First-principles data

compound, symmetry, case, theory, remark, result
U2TlSe6, Immm, "(100) surface, 3.9 Å thick layer", PBEsol+SOC, doubtful, total magnetic moment per atom 0.3 μB/atom
Sc2S3, -, 2D slab, r²SCAN, -, EA 5.0 eV
HfZr2S6, P-31m, "2D slab, 1 monolayer", LDA, -, calculated bandgap 1.1 eV
InScO3, R3m, "neutral oxygen-site vacancy (site 1 of 3), 35-atom simulation cell", r²SCAN, -, average nearest-neighbor outward relaxation at the defect site -0.015 Å; largest displacement of a host atom 0.033 Å
Ti3Se, I-4, "(110) surface, 14.2 Å film", PBEsol, -, density of states within about 0.2 eV of the Fermi energy 1.042 states/eV per atom
La4YAu5, P4/mmm, -, r²SCAN, -, E_f -0.9 eV per atom
MnPd4Cu2Ni2, Imm2, -, HSE06, doubtful: it includes the strain energy of another functional's geometry, enthalpy of mixing ΔH_mix from the I4/mmm end members MnPd4Cu4 and MnPd4Ni4 0.355 meV/atom
Ag3As2O8, P-1, "neutral interstitial lithium atom, 26-atom supercell, elemental reference states", r²SCAN+SOC, doubtful: it includes the strain energy of another functional's geometry, defect formation enthalpy ΔHf -3.9 eV
UPdSn, P63/mmc, "(10-10) surface, 8.5 Å thick layer", r²SCAN, -, total magnetic moment per atom 0.9 μB/atom
CrAsSe, P213, "(001) surface, 12.1 Å thick layer", PBEsol, -, largest atomic spin magnetic moment 2.904 μB
Ti2ZnAl3, P63/mmc, -, PBEsol, -, density of states within about 0.4 eV of the Fermi energy 0.662 states/eV per atom; GH 90.95 GPa; modulus of elasticity (Hill average) 217.7 GPa; single-crystal elastic constant C11 248.9 GPa; single-crystal elastic constant C12 47.43 GPa; single-crystal elastic constant C13 60.85 GPa
ZrTiTa2N4, Pmm2, "Pb substituting for Ti, 1 in 4", PBEsol, -, substitutional energy 7.2 eV
Zr3Ge, P1, "neutral Zr-on-Ge antisite, 32-atom cell, Zr-rich", HSE06, doubtful: it includes the strain energy of another functional's geometry, defect formation enthalpy ΔHf 1.1 eV
CdCrF6, R-3, -, TASK, -, largest atomic spin magnetic moment 2.131 μB
Ti7V3Si6, P-62m, -, r²SCAN, -, density of states within about 0.4 eV of the Fermi energy 0.630 states/eV per atom; spin polarization near the Fermi level 9.09 %; largest atomic spin magnetic moment 1.267 μB
Sc5RhGa4, P4/mmm, -, HSE06, -, calculated bandgap 0.0 eV
LaRu2GeN, Cmcm, "neutral ruthenium-site vacancy, 30-atom supercell, elemental reference states", HSE06, doubtful: it includes the strain energy of another functional's geometry, defect formation enthalpy ΔHf 1.6 eV
Sr2CaSnTe4, P2/m, "tin-site bismuth, 1/4 substitution", vdW-DF, -, calculated max. energy gap near EF 1.577 eV; calculated ε(lowest unoccupied) − ε(highest occupied) 0.000 eV
SrPtH4, Immm, "(001) surface, 3.5 Å film", HSE06, -, calculated bandgap 2.7 eV
La3IrPt, C2/m, "(100) surface, 14.2 Å thick layer", PBEsol, -, density of states within about 0.2 eV of the Fermi energy 0.717 states/eV per atom
NiCr2TiO6, R3, "titanium-site bismuth, 1/4 substitution", r²SCAN+rVV10, -, M_tot per cell 15 μB; largest atomic spin magnetic moment 2.533 μB
LiCl, -, "(110)-oriented film, thickness ~12 Å, Na replacing the outermost Li atoms", LDA, -, ionization energy 5.3 eV
Sc4Zr5, I4/mmm, "(110) surface, 20.2 Å thick layer", HISS, -, work function 2.9 eV
Ba4Zn2In, R-3m, -, r²SCAN+SOC, -, density of states within about 0.2 eV of the Fermi energy 0.852 states/eV per atom
MnFeAs, F-43m, -, LDA, -, calculated bandgap 0.0 eV
MnTiVSe4, P1, "Cd substituting for Ti, 1 in 4", PBEsol, -, substitutional energy 2.9 eV
Ti4NiCu3, Pmm2, -, PBEsol, -, E_f -0.2 eV per atom
Ta2SnO6, C2/m, "(110) surface, 10.6 Å thick layer", HISS, -, EA 4.1 eV
Li2SrO2, P-3m1, -, PBEsol, -, cell parameter a 3.488 Å; lattice parameter c 5.635 Å; ρ 3.735 g/cc; average nearest-neighbor distance ⟨dNN⟩ 2.038 Å; average distance between Sr and its 6 nearest neighbours 2.514 Å
MgHfFe4, F-43m, "Os substituting for Fe, 1 in 16", PBEsol, -, cell parameter a 6.826 Å; mean dopant-site bond length (CN = 6) 2.458 Å; relative change in volume per atom 1.751 %
IrPt4Pd3, C2/m, "palladium-site zinc (next to 4 Pd and 8 Pt), 1/12 substitution", HISS, -, density of states within about 0.4 eV of the Fermi energy 0.830 states/eV per atom
TaNbMoMn, F-43m, -, r²SCAN, -, E_f 0.0 eV per atom